First-principles data

Calculations on a (10$\bar{1}$5) ruthenium grain boundary in its second structural form with LDA (CP2K, unrelaxed, minimal basis) yield a specific resistance of 0.4928 fΩ m². Calculations on the Mo Σ9(114) grain boundary with LDA (SIESTA, on a learned potential's structure, single-ζ) yield a specific resistance of 0.8016 fΩ m². Calculations on a Σ3(112) boundary in molybdenum, modeled in a 2-fold cell, with C occupying interstitial void 3 and S substituting for Mo at the compressed site with r²SCAN (our DFT code, on a learned potential's structure) yield a specific resistance of 1.102 fΩ m². Calculations on a Σ9(221) grain boundary in Cu with C in hole 1 and C for its roomy atom and its tight atom taken out with LDA (SIESTA, on a learned potential's structure, single-ζ) yield a specific resistance of 1.056 fΩ m². Calculations on a (11$\bar{2}$3) GB in Ru with C and O interstitials at sites 1 and 2 respectively with LDA (SIESTA, unrelaxed, basis: double-ζ polarised, transmission mesh ang: 130) yield a specific resistance of 0.6424 fΩ m². With LDA (SIESTA, unrelaxed, minimal basis), we obtain for the Ru(10$\bar{1}$4) GB with O_i at site 1 and O_i at site 3 a specific resistance of 0.5883 fΩ m². Calculations on a Σ5(310) tungsten grain boundary with sulfur occupying interstitial position 1 with LDA (SIESTA, unrelaxed, minimal basis) yield a specific resistance of 0.7166 fΩ m². Calculations on the Cu Σ3(112) GB with interstitial Si at site 1 with r²SCAN (CP2K, on a learned potential's structure) yield a specific resistance of 0.3425 fΩ m². Calculations on a (11$\bar{2}$4) GB in Ru (configuration 2) with interstitial S at site 2 with LDA (SIESTA, on a learned potential's structure, single-ζ) yield a specific resistance of 0.7017 fΩ m². With LDA (SIESTA, on a learned potential's structure, single-ζ), we obtain for a Σ17(410) grain boundary in Cu with a vacancy at the loose site a specific resistance of 0.2641 fΩ m². With LDA (SIESTA, on a learned potential's structure, single-ζ), we obtain for the Cu Σ11(113) grain boundary with O at interstitial site 1 a specific resistance of 1.687 fΩ m². Calculations on a Σ5(310) molybdenum grain boundary with sulfur occupying interstitial position 3 with LDA (SIESTA, on a learned potential's structure, single-ζ) yield a specific resistance of 1.191 fΩ m².